DFT results

## InGaAlP₃ (P3m1, No. 156)
GFN1-xTB (tight binding) results
frequency of the lowest Γ-point optical mode (negative values denote imaginary frequencies): 50.10 cm^-1

## dolomite CaMgC₂O₆, uniaxial strain ∥ [11-20]: +0.8%
PBEsol results
frequency of the lowest Γ-point optical mode (negative values denote imaginary frequencies): 148.1 cm^-1
⟨ε∞⟩: 2.819
polarization-averaged long-wavelength refractive index: 1.679
experimental value: unstrained CaMgC2O6 (dolomite, R-3): refractive index 1.6 (powder, at 589 nm, average over orientations)

## MnNi₂Al₅ (I4/mmm, No. 139)
PBEsol results
frequency of the lowest Γ-point optical mode (negative values denote imaginary frequencies): 147.9 cm^-1

## Ag₂Zn₅Al (I4/mmm, No. 139), initialized in the I4/mmm phase
SevenNet-0 (machine-learned potential) results
frequency of the lowest Γ-point optical mode (negative values denote imaginary frequencies): 37.80 cm^-1